DFT results

* HoGaBr6 in P21/c, monoclinic: r2SCAN+rVV10 formation energy -1.50 eV/atom
* NaAlTe2 in P3121, (10-10) surface: r²SCAN surface energy 0.30 J/m2
* Sr2CrOsO6 in P4/mcc, tetragonal: r2SCAN+U volume 11.9 Å³/atom
* LaMoGa in Pmma, orthorhombic: r²SCAN volume 24.0 Å³/atom
* Sr2In3N2 in P2/m: r²SCAN density 6.16 g/cm³, energy above competing phases 40 meV/atom, cohesive energy 3.44 eV/atom, states at Fermi level 0.10 per eV per atom
* AlSbF8 in C2/m, monoclinic: r²SCAN bulk modulus 42 GPa
* Bi3WO7 in C2, monoclinic: r2SCAN+U formation energy -1.63 eV/atom
* NiBeSi in Pnma, orthorhombic: r²SCAN bulk modulus 174 GPa
* Ti2MoCr in C2/m, monoclinic: r²SCAN magnetic moment 0.00 μB/atom
* VO2(B) in C2/m: r2SCAN+U density 4.02 g/cm³ [expt.: density = 4.05 g/cm³ (VO2(B))]
* SrMn2Ge in Pmmn, orthorhombic: r²SCAN volume 23.6 Å³/atom
* NiPd6Se4 in P21212, double counting: fixed, bands: pbesol, kelvin: 600: PBEsol+DMFT at 600 K with a fixed double counting, paramagnetic paramagnet's gap by DMFT 0.0 eV, mass enhancement by DMFT 1.28, electronic heat capacity coefficient γ by DMFT, per formula unit 15.3 mJ/(mol K²), paramagnet's largest lasting local moment along one axis by DMFT 0.24 μB, largest instantaneous local moment along one axis by DMFT 1.03 μB
* Ge4Te in Cmcm, orthorhombic: r2SCAN+rVV10 magnetic moment 0.00 μB/atom
* MoN12 in R-3, rhombohedral: r²SCAN formation energy -0.04 eV/atom
* V3Tc2O10 in P42/mnm: r2SCAN+U lead of parallel spins over the best other order -9 meV per magnetic atom
* titanium difluoride in P42/mnm, tetragonal: r²SCAN shear modulus 23 GPa, Young's modulus 63 GPa